Calculated properties

Q: What does rMS-RPBEl give for Au<sub>3</sub>Zn (No. 187)?
A: The heat of formation is -0.10 eV per atom.

Task: estimate the PBEsol result for KMgP (P4/nmm).
Answer: heat of formation -0.66 eV per atom

Task: estimate the mBEEF result for φ-AgIn2 (I4/mcm).
Answer: heat of formation -0.05 eV per atom

Task: estimate the LDA result for HfInNbZn (No. 99).
Answer: heat of formation -0.14 eV per atom